DFT results

a-InGaZnO4 (low density, 4.75 g/cc), In atom (neighbours O at 2.02, 2.04, 2.10, 2.17 and 2.39 Å; nearest metal Zn at 2.95 Å; 4.6 Å from the defect) at interstitial H (charge 0; as H on metal; nearest metals In at 1.8 Å, Ga at 3.0 Å, Ga at 3.6 Å, Zn at 3.6 Å and Zn at 4.3 Å); LAK on r2SCAN geometries (remark: a learned potential made the glass; the structure isn't a minimum in HSE06; the isotropic part lacks core polarization; this form is never the stable one in HSE06); isotropic hyperfine interaction with the indium-115 nucleus: -76.7 MHz; ¹¹⁵In A-tensor principal value (smallest by absolute value): -67.1 MHz; intermediate-magnitude principal value of the ¹¹⁵In hyperfine tensor: -80.8 MHz; ¹¹⁵In hyperfine interaction along the principal axis of strongest coupling: -82.2 MHz